Simulation summary

According to PBEsol, ordered RbCl0.2I0.8(001) in Immm, #71 (12.7 Å film) has an ionization potential (IP) of 4.95 eV.
At the PBEsol level, the (010) surface of KCNSe in Pbcm (10.0 Å film) shows an ionization potential (IP) of 5.59 eV.
At the r2SCAN level, Fr2RbSb(0001) in P6_3/mmc, #194 (12.0 Å film) shows an ionization potential (IP) of 1.83 eV.
At the HSE06 level, the (001) surface of BaMoO4 in P21/m (7.5 Å film) shows an ionization potential (IP) of 6.92 eV.
At the PBEsol level, a neutral Pd-on-Cl antisite (PdCl) in a sheet of palladium dichloride (36-atom cell) (remark: doubtful) shows an ionization potential (IP) of 5.97 eV.
At the r2SCAN level, the (100) surface of Zn4STe3 in I-42m (8.8 Å film) shows an ionization potential (IP) of 4.80 eV.
According to rVV10, a two-dimensional crystal of Te2Se in R3m, #160 (2 layers) (remark: doubtful) has an ionization potential (IP) of 5.89 eV.
At the HISS+SOC level, a sheet of Bi2Sb2Se3Te3 in P2/m (1 layer) shows an ionization potential (IP) of 5.71 eV.
According to r2SCAN, magnesium methanide(111) in Fm-3m, #225 (18.8 Å film) has an ionization potential (IP) of 3.02 eV.
According to HSE06, ordered Hg0.5Zn0.5S(010) in Pna2_1, #33 (4.0 Å film) has an ionization potential (IP) of 6.63 eV.
At the HSEsol level, ordered Rb0.5K2.5As(11-20) in P3m1, #156 (14.4 Å film) shows an ionization potential (IP) of 2.39 eV.
At the optB86b-vdW level, the (010) surface of YMoN3 in P21/m (7.3 Å film) shows an ionization potential (IP) of 4.40 eV.
According to r²SCAN+D3(BJ), a two-dimensional crystal of Mg3Sn5O8 in Cmm2, #35 (1 layer) (remark: doubtful) has an ionization potential (IP) of 5.21 eV.
According to r2SCAN, ordered Mg0.5Hg0.5S(010) in Cm, #8 (6.2 Å film) has an ionization potential (IP) of 6.10 eV.
According to optPBE-vdW, the (001) surface of SnNb2O6 in C2/c (8.3 Å film) has an ionization potential (IP) of 7.04 eV.
At the r²SCAN+rVV10 level, S substituting for Se in a sheet of Si2Se (1 in 16) shows an ionization potential (IP) of 4.91 eV.